DFT results

| Compound | Space group | System | Theory | Remark | RPA energy release (−ΔE) for the O2 uptake reaction [eV per molecule] |
|---|---|---|---|---|---|
| copper niobium telluride (Cu3NbTe4) | P-42m | - | the RPA on a reaction (on r2SCAN's orbitals) | - | 6.95 |
| indium sulfide (InS) | Pnnm | - | the RPA on a reaction (on r2SCAN's orbitals, with some energies from r2SCAN) | with the correction of another form of a product | 5.87 |
| zinc titanium nitride (ZnTiN2) | P-4m2 | reaction: uptake_O2 | the RPA on a reaction (on r2SCAN's orbitals, with some energies from r2SCAN) | with the correction of another form of a product | 6.44 |